formula  symmetry  system  method  remark  substitution energy [eV]
GeSb3Se6  P1  Bi substituting for Sb (site 2 of 3), 1 in 9  rVV10  doubtful: the cells may differ in a second way, such as a distortion that only some of them made, so their differences needn't come from the stated change  -0.13
Hf5Si3  P-31m  Sr_Hf (15-fold site), 1 out of 30  r2SCAN  -  2.57
Sr2MgGa3Al4  C222  Si_Ga (5-fold site), 1 out of 9  HSE06  -  0.40
Zr5Si4  P63/mcm  Ge_Si (13-fold site), 1 out of 16  GAM  doubtful: it includes the strain energy of another functional's geometry  0.31
Rb3K2CuSb2  R-3m  Ra_Rb (next to 3 Cu, 4 K, 4 Rb and 3 Sb), 1 out of 12  r2SCAN  doubtful  0.60
Rb2MnF5  P4/mmm  Pb substituting for Mn, 1 in 4  BEEF-vdW  doubtful: it includes the strain energy of another functional's geometry  2.24
CrMn2Co  Fm-3m  Zn_Co, 1 out of 8  MACE-MPA-0 (machine-learned potential)  -  0.52
SnSiO4  Cmmm  Ge_Si, 1 out of 4  PBEsol+D3  doubtful: it includes the strain energy of another functional's geometry  2.97
SiBi4Te7  P-3m1  Sb substituting for Bi (site 1 of 2), 1 in 16  LDA  -  0.20
NbTi3O8  C2/m  In substituting for Ti (site 1 of 2), 1 in 12  PET-MAD-S 1.6 (machine-learned potential)  -  3.70
Pb6SSeTe4  P1  Sn_Pb (next to 2 S and 4 Te), 1 out of 18  r2SCAN+rVV10  -  0.48
barium triselenide (BaSe3)  Pc  Sb_Se (site 3 of 3), 1 out of 24  PBEsol  doubtful  0.78
La6In2CO  Fm-3m  Cl_C, 1 out of 4  HSE06  doubtful  -1.86
Sc2Pt3CuSi4  P-4m2  Ag_Pt (12-fold site), 1 out of 12  PBEsol  -  1.82
NaHgPO4  Cmcm  F_O (site 2 of 2), 1 out of 16  PBEsol  -  0.03
Cd6S5Se  R3  Zn substituting for Cd (site 1 of 4), 1 in 12  r2SCAN  -  -0.23